When BiCd(OH)Te2·5H2O [Cm] is calculated with HSE06 with spin-orbit coupling, the HSE06 single-axis weight of the spin polarisation at the bottom of the conduction band is 60 %, the HSE06 spin splitting at the conduction band minimum is 21 meV, the HSE06+SOC band gap is 0.62 eV, the VBM spin splitting (HSE06) is 190 meV, the CBM k-linear spin-splitting strength (HSE06+SOC) is 0.79 eV Å and the overall single-axis fraction of the CBM spin texture (HSE06) is 60 %. We ran Boltzmann equation in r2SCAN on beryllium telluride (BeTe) [F-43m, #216] and found that its wave-like tunneling fraction of the lattice thermal conductivity at 300 K from the Boltzmann transport equation with r2SCAN is 0.23 %, its max-to-min anisotropy ratio of the phonon thermal conductivity at 300 K from r²SCAN BTE calculations is 1.00, its lowest principal lattice thermal conductivity at 300 K from the phonon Boltzmann equation with r2SCAN force constants is 77.32 W/(m K), its r2SCAN BTE mode-averaged phonon linewidth normalized by frequency at 300 K is 0.23 % and its κl,avg at T = 300 K (r²SCAN) is 77.3 W/(m K). When RuIr3BeSi2 [Pnma, #62] is calculated with r2SCAN, the enthalpy of formation is -0.62 eV per atom. When Ta3C2S [R3m] is calculated with r2SCAN, the atomic volume is 12.5 Å³ per atom. We ran r2SCAN+rVV10 on Sm3Bi7 [Immm, #71] and found that its mass per unit volume is 10.20 g cm⁻³, its E_hull (compound itself excluded from the hull) is 27 meV/atom and its density of states at the Fermi level is 0.54 per eV per atom. We ran r2SCAN+U on Ba4NiO5 [Immm, #71] and found that its elastic shear modulus is 43 GPa and its tensile modulus is 110 GPa. When wurtzite-derived zinc silicon nitride (temperature: 300, grain: 20, mass of: Zn, mass: 28.1) is calculated with Boltzmann equation in r2SCAN, with Zn's mass set to 28.1, the wave-like tunneling fraction of the lattice thermal conductivity at 300 K from the Boltzmann transport equation in r2SCAN with the mass of one element altered is 0.41 %, the four-phonon scattering fraction for heat-carrying modes at 300 K from the Boltzmann transport equation with r2SCAN and an altered atomic mass for one element is 2.6 %, the mean free path above which phonons carry half of the heat at 300 K (Boltzmann transport equation, r²SCAN, altered mass for one element) is 410.1 nm, the κL along a at 300 K (BTE, r2SCAN, one element's mass modified) is 68.17 W/(m K), the b-direction κph at 300 K from the Peierls–Boltzmann equation at the r²SCAN level, with one element assigned a different atomic mass is 72.48 W/(m K) and the r²SCAN Boltzmann transport lattice thermal conductivity κ_lat along c at 300 K with an artificial mass for one element is 79.38 W/(m K). When ZrW2N4 [Pbcn, #60] (temperature: 300) is calculated with Boltzmann equation in PET-MAD, on a structure that the potential relaxed and DFT didn't, the wave-like tunneling fraction of κL at 300 K from the Boltzmann transport equation with a machine learning potential is 0.83 %, the 4ph share of the total scattering rate of heat-carrying phonons at 300 K (phonon BTE with an ML potential) is 5.2 %, the phonon mean-free-path at a normalised accumulated thermal conductivity of 0.5 at 300 K (Peierls–Boltzmann equation, ML interatomic potential) is 56.3 nm, the κ_lat (a axis, 300 K, MLIP-BTE) is 9.59 W/(m K), the lattice thermal conductivity along the b axis at 300 K from the Boltzmann transport equation with a machine-learning potential is 25.64 W/(m K) and the phonon thermal conductivity along the c axis at 300 K from the BTE with an ML potential is 30.56 W/(m K). When the TlNbI3Br2Cl(01-1) surface [P1, #1] is calculated with r2SCAN+rVV10, the surface formation energy is 0.16 J m-2. When Li2SnSe2Cl2 [R-3m, #166] is calculated with r2SCAN, the enthalpy of formation is -1.29 eV per atom. We ran r2SCAN+rVV10 on the Pt3Hf3Re8Se12S16(102) surface [P-1, #2] and found that its surface formation energy is 1.08 J m-2. When LiGeBO3 [P63, #173] is calculated with HSE06, the static εr is 4.9. We ran G0W0@r2SCAN (with r2SCAN's spin-orbit coupling added) on ZnSnTeO6 [P42nm, #102] and found that its calculated smallest direct gap from G0W0 with spin-orbit coupling is 3.18 eV and its lowest direct bandgap relative to the fundamental bandgap (one-shot GW with spin-orbit interaction) is 0.00 eV. We ran r2SCAN on Lu2Cu4O5 [P21/m, #11] and found that its enthalpy of formation is -1.98 eV per atom. When Sb2TeSe2 [R3m, #160] is calculated with r2SCAN, the calculated band gap Eg is 0.66 eV. We ran HSE06 on ZnMn2TaON3 [Cm] and found that its calculated band gap Eg is 2.52 eV. When LiMg6B2 [P-6m2, #187] (pair: Li Mg) is calculated with a learned potential, the lowest energy to swap two atoms with a machine-learned force field (MLFF-optimized cells, not reoptimized by DFT) is -0.22 eV and the energy above the parent crystal of the most favorable other chemical ordering, from a machine-learning interatomic potential in cells optimized by it and not by DFT (smallest cells, or any if clearly below the parent) is -7 meV/atom. In the lab, Li2CN2 (tetragonal, I4/mmm) shows a density of 1.51 g/cm³. When Li2CN2 [Pnnm] is calculated with r2SCAN+rVV10, the mass per unit volume is 1.75 g cm⁻³ and the cohesive energy Ec is 4.85 eV per atom. When ZnGa7 [Pm, #6] (spin-orbit: if heavy) is calculated with anisotropic Eliashberg theory in r2SCAN, the anisotropic Eliashberg Tc (r2SCAN, with any spin-orbit correction) is 0.3 K. When barium hexafluorohafnate (BaHfF6) [R-3, #148] is calculated with r2SCAN, the bulk modulus K is 42 GPa. We ran r2SCAN on Li2MgHfNb2W3O18 [P3, #143] and found that its calculated band gap Eg is 3.56 eV. We ran PBEsol, with HSE06's band energies on ZnBe3Se4 [P63mc] (carriers: holes) and found that its acoustic-phonon share of the inverse hole mobility 1/μh (nearest 5%) is 5 % and its density of states effective mass m*d of holes from HSE06 bands is 0.56 m_0. We ran HSE06 on Cs2Cu3SnF12 [P21/c] and found that its calculated band gap Eg is 4.90 eV. When Bi4PtTe3 [R3m, #160] is calculated with r2SCAN+rVV10, the bulk modulus K is 47 GPa. When CaMgSn2S4 [R-3m, #166] is calculated with r2SCAN+rVV10, the enthalpy of formation is -1.19 eV per atom. When a (100) slab of magnesium cobaltite (MgCo2O4) [Fd-3m, #227] (NM calculation) is calculated with r2SCAN, the surface formation energy is 1.59 J m-2. We ran r2SCAN on YBeVO4 [Pnma, #62] and found that its atomic volume is 11.1 Å³ per atom. When MgTe [Fm-3m] (temperature: 900, bands: hse06, carriers: electrons, doping: 19) is calculated with AMSET without the carriers' screening of phonons (r2SCAN's bands fitted to HSE06's, with spin-orbit coupling), the electron mobility at 900 K (AMSET) is 29 cm²/Vs, the electron drift mobility along the second-best axis at T = 900 K from AMSET is 29 cm²/Vs, the polar optical phonon (POP) fraction of intrinsic electron scattering at 900 K is 98 %, the electron POP scattering rate at 900 K (undoped crystal) is 248.5 per ps, the μe (n = 10¹⁹ cm⁻³, 900 K, AMSET) is 28 cm²/Vs and the electrical conductivity σ calculated with AMSET for 10¹⁹ cm⁻³ electron doping at 900 K is 44 S/cm. We ran r2SCAN on Be2SnGeP4 [Pmn21, #31] and found that its calculated band gap Eg is 0.70 eV. We ran HSE06 on SrLaAlSiO6 [F-43m, #216] and found that its enthalpy of formation is -3.18 eV per atom. When gadolinium disilicate (Gd2Si2O7) [C2/m, #12] is calculated with HSE06, on the structure from r2SCAN, the high-frequency dielectric constant is 3.03. We ran r2SCAN+rVV10 on HgZn2Be7Te10 [P-4m2, #115] and found that its enthalpy of formation is -0.42 eV per atom.